Calculated properties

We ran DFT (PBE) on LuNi5 in P6/mmm (+1.12% shear strain between [0001] and [11-20]) and found that its magnetization M is 0.26 Bohr magnetons per atom.